Computed values

The Fe interstitial in 3C-SiC (space group F-43m) (neutral defect with 2 unpaired electrons, concentration 1 × 10²⁰ cm⁻³) was studied in HSE06 (partly with r2SCAN force constants) + T-matrix and Boltzmann transport (remark: the same calculation in r2SCAN missed its lab check; leaves out scattering by the defect's spin or reorientation; may not be converged in the phonon mesh; from a small supercell, whose images affect the defect strongly), where its lattice thermal conductivity at 300 K with a boundary scattering length of 20 nm equals 28.1 W/(m K), its lattice thermal conductivity at 300 K with a boundary scattering length of 100 nm equals 56.3 W/(m K) and its lattice thermal conductivity at 300 K with a boundary scattering length of 1000 nm equals 88.8 W/(m K). Within HSE06 (partly with r2SCAN force constants) + T-matrix and Boltzmann transport, a Zn-for-Al substitution in zincblende AlP (space group F-43m) (defects of charge -1 at 1 × 10²⁰ cm⁻³, no scattering by free electrons or holes) (remark: the same calculation in r2SCAN missed its lab check on dopants that give free carriers; the defect's scattering is probably a little low) is found to have a lattice thermal conductivity at 300 K with a boundary scattering length of 20 nm of 11.0 W/(m K), a lattice thermal conductivity at 300 K with a boundary scattering length of 100 nm of 22.3 W/(m K) and a lattice thermal conductivity at 300 K with a boundary scattering length of 1000 nm of 38.0 W/(m K).